## K2AgAsI6 in Fm-3m, 2 GPa
PBE results
cell volume per atom: 37.2 Å^3/atom

## PbTi2ZrO6 (lead titanium zirconium oxide) in R32
PBE results
cell volume per atom: 12.1 Å^3/atom